Computed values

Within PET-OMat-S (machine-learned potential), orthorhombic Nb₄VCr (Amm2) is found to have a ΔE_f of 0.08 eV per atom.